According to r2SCAN meta-GGA, neutral antisite vanadium on the Zn sublattice in GaVZn$_{2}$ (P4/mmm) (simulation box of 32 atoms) has a mean radial displacement of the defect's first coordination shell (positive outward) of -0.027 Å and a largest host-atom relaxation distance of 0.055 Å.
At the r2SCAN meta-GGA level, neutral antisite Ta on the Mn sublattice (TaMn) (site 3 of 5) in Mn$_{3}$Ta (P3m1) (simulation box of 36 atoms) (remark: not the ground state; doubtful) shows a mean radial displacement of the defect's first coordination shell (positive outward) of 0.082 Å and a largest host-atom relaxation distance of 0.090 Å.
At the r2SCAN meta-GGA level, neutral antisite In on the La sublattice (InLa) in In$_{3}$La$_{3}$RhSi$_{2}$ (P31m) (simulation box of 27 atoms) shows a mean radial displacement of the defect's first coordination shell (positive outward) of 0.011 Å and a largest host-atom relaxation distance of 0.168 Å.
According to r2SCAN meta-GGA, a neutral vacancy on the Pd sublattice (VPd) in Fe$_{3}$PdTi$_{4}$ (P4/mmm) (simulation box of 32 atoms) (remark: doubtful: the result may have an error that comes from the set-up or the analysis) has a mean radial displacement of the defect's first coordination shell (positive outward) of -0.053 Å.
At the DFT (PBEsol) level, a neutral Sn vacancy (14-fold site) in NbCo2Sn (Pmma) (32-atom cell) shows a mean radial displacement of the defect's first coordination shell (positive outward) of -0.208 Å and a largest host-atom relaxation distance of 0.551 Å.
According to r2SCAN meta-GGA, a neutral vacancy on the Al sublattice (VAl) in AlCo$_{5}$NbTi (P4/mmm) (simulation box of 32 atoms) has a mean radial displacement of the defect's first coordination shell (positive outward) of -0.053 Å and a largest host-atom relaxation distance of 0.186 Å.
At the r2SCAN meta-GGA level, a neutral Ta-on-Mo antisite in Ta3Mo (Fm-3m) (32-atom cell) shows a mean radial displacement of the defect's first coordination shell (positive outward) of 0.040 Å and a largest host-atom relaxation distance of 0.040 Å.
At the r2SCAN meta-GGA level, neutral antisite Y on the Ge sublattice (YGe) (site 2 of 3) in Cu$_{3}$GaGe$_{4}$Y$_{2}$ (P-4m2) (simulation box of 30 atoms) shows a mean radial displacement of the defect's first coordination shell (positive outward) of 0.197 Å and a largest host-atom relaxation distance of 0.199 Å.
According to r2SCAN meta-GGA, a neutral vacancy on the Pt sublattice (VPt) in Ba$_{2}$GaGePt$_{6}$ (R-3m) (simulation box of 30 atoms) has a mean radial displacement of the defect's first coordination shell (positive outward) of 0.067 Å and a largest host-atom relaxation distance of 0.300 Å.
At the r2SCAN meta-GGA level, neutral antisite Ti on the Ag sublattice (TiAg) (site 1 of 2) in Ag$_{3}$Au$_{12}$Ti (P4/mmm) (simulation box of 32 atoms) shows a mean radial displacement of the defect's first coordination shell (positive outward) of -0.026 Å and a largest host-atom relaxation distance of 0.038 Å.
At the r2SCAN+D3(BJ) level, a neutral vacancy on the Sn sublattice (VSn) (next to 2 S and 4 Se) in ordered SnS$_{0.5}$Se$_{1.5}$ (Pmn2$_{1}$) (simulation box of 24 atoms) shows a mean radial displacement of the defect's first coordination shell (positive outward) of -0.353 Å and a largest host-atom relaxation distance of 2.162 Å.
At the DFT (PBEsol) level, a neutral vacancy on the Se sublattice (VSe) (site 2 of 2) in LaMn$_{4}$Se$_{8}$ (R-3m) (simulation box of 26 atoms) (remark: doubtful: the cells may differ in a second way, such as a distortion that only some of them made, so their differences needn't come from the stated change) shows a mean radial displacement of the defect's first coordination shell (positive outward) of 0.393 Å and a largest host-atom relaxation distance of 1.181 Å.
At the r2SCAN meta-GGA level, a neutral vacancy on the C sublattice (VC) (next to 2 Ta and 4 Zr) in C$_{3}$Ta$_{2}$Zr (I4/mmm) (simulation box of 30 atoms) shows a mean radial displacement of the defect's first coordination shell (positive outward) of 0.078 Å and a largest host-atom relaxation distance of 0.168 Å.
At the r2SCAN meta-GGA level, neutral antisite Sb on the P sublattice (SbP) in GaIn$_{5}$P$_{4}$Sb$_{2}$ (C222) (simulation box of 24 atoms) shows a mean radial displacement of the defect's first coordination shell (positive outward) of 0.177 Å and a largest host-atom relaxation distance of 0.211 Å.
According to r2SCAN meta-GGA, neutral antisite Ta on the Nb sublattice (TaNb) in ordered Ta$_{0.5}$Nb$_{0.5}$Mo$_{3}$ (P4/mmm) (simulation box of 32 atoms) has a mean radial displacement of the defect's first coordination shell (positive outward) of 0.003 Å and a largest host-atom relaxation distance of 0.005 Å.
According to r2SCAN meta-GGA, a neutral vacancy on the Cd sublattice (VCd) (site 2 of 4) in ordered CdS$_{0.75}$Se$_{0.25}$ (P3m1) (simulation box of 32 atoms) has a mean radial displacement of the defect's first coordination shell (positive outward) of -0.168 Å and a largest host-atom relaxation distance of 0.172 Å.
According to r2SCAN meta-GGA, neutral antisite Al on the Ga sublattice (AlGa) (site 5 of 5) in AlAs$_{3}$Ga$_{5}$Sb$_{3}$ (Pm) (simulation box of 24 atoms) has a mean radial displacement of the defect's first coordination shell (positive outward) of 0.001 Å and a largest host-atom relaxation distance of 0.008 Å.
According to r2SCAN meta-GGA, a neutral vacancy on the P sublattice (VP) (site 1 of 4) in ordered AlP$_{0.75}$As$_{0.25}$ (Amm2) (simulation box of 32 atoms) has a mean radial displacement of the defect's first coordination shell (positive outward) of -0.174 Å and a largest host-atom relaxation distance of 0.225 Å.
At the r2SCAN meta-GGA level, a neutral N vacancy (next to 3 Al and 1 Ga) in GaAl2N2As (P1) (24-atom cell) shows a mean radial displacement of the defect's first coordination shell (positive outward) of 0.158 Å and a largest host-atom relaxation distance of 0.435 Å.
At the r2SCAN meta-GGA level, a neutral Fe-on-Mn antisite in ScMnFe4 (F-43m) (24-atom cell) shows a mean radial displacement of the defect's first coordination shell (positive outward) of -0.019 Å and a largest host-atom relaxation distance of 0.020 Å.
According to r2SCAN meta-GGA, neutral antisite Pt on the Ge sublattice (PtGe) in Ge$_{2}$Pt$_{3}$SiTi$_{3}$ (Imm2) (simulation box of 36 atoms) has a mean radial displacement of the defect's first coordination shell (positive outward) of 0.135 Å and a largest host-atom relaxation distance of 0.143 Å.
At the r2SCAN meta-GGA level, a neutral vacancy on the Sb sublattice (VSb) (site 2 of 2) in Al$_{4}$As$_{3}$InSb$_{2}$ (Cm) (simulation box of 30 atoms) shows a mean radial displacement of the defect's first coordination shell (positive outward) of -0.364 Å and a largest host-atom relaxation distance of 0.905 Å.
At the DFT (PBEsol) level, a neutral Sr vacancy (16-fold site) in Sr3Au9Ag2 (C2/m) (28-atom cell) shows a mean radial displacement of the defect's first coordination shell (positive outward) of -0.026 Å and a largest host-atom relaxation distance of 0.154 Å.
At the r2SCAN meta-GGA level, neutral antisite Ag on the Sc sublattice (AgSc) (14-fold site) in AgGaPd$_{2}$Sc$_{4}$ (R-3m) (simulation box of 32 atoms) shows a mean radial displacement of the defect's first coordination shell (positive outward) of 0.005 Å and a largest host-atom relaxation distance of 0.178 Å.